{"formula": "RbAlMo2O8 (rubidium aluminum molybdate)", "sg": "R-3", "xc": "DD-r2SCANH with spin-orbit coupling", "DD-r²SCANH direct–fundamental gap difference E_g,dir − E_g [eV]": 0.00}
{"formula": "BaBr2·2H2O", "sg": "C2/c", "xc": "DD-r2SCANH with spin-orbit coupling", "DD-r²SCANH direct–fundamental gap difference E_g,dir − E_g [eV]": 0.00}
{"formula": "Hg2Mo2O7", "sg": "P2/c", "xc": "DD-r2SCANH with spin-orbit coupling", "DD-r²SCANH direct–fundamental gap difference E_g,dir − E_g [eV]": 0.20}
{"formula": "Ca3H2CO4", "sg": "C2", "xc": "DD-r2SCANH", "DD-r²SCANH direct–fundamental gap difference E_g,dir − E_g [eV]": 0.00}
{"formula": "Cs2SnO3 (cesium stannate)", "sg": "Cmcm", "xc": "DD-r2SCANH with spin-orbit coupling", "DD-r²SCANH direct–fundamental gap difference E_g,dir − E_g [eV]": 0.00}
{"formula": "RbLiO", "sg": "Pnma", "xc": "DD-r2SCANH with spin-orbit coupling", "DD-r²SCANH direct–fundamental gap difference E_g,dir − E_g [eV]": 0.06}
{"formula": "LiBiO2", "sg": "C2/c", "xc": "DD-r2SCANH with spin-orbit coupling", "DD-r²SCANH direct–fundamental gap difference E_g,dir − E_g [eV]": 0.30}
{"formula": "TlPb2Cl2F5", "sg": "C2/m", "xc": "DD-r2SCANH with spin-orbit coupling", "DD-r²SCANH direct–fundamental gap difference E_g,dir − E_g [eV]": 0.39}